ωB97M-V//ωB97X-D3(BJ) gives gaseous ZrPh(OMe)3 (name: trimethoxo(phenyl)zirconium) a C 2p share of the orbital emptied by vertical ionization of 95 % and a root-mean-square radius of the orbital emptied by vertical ionization of 1.9 Å.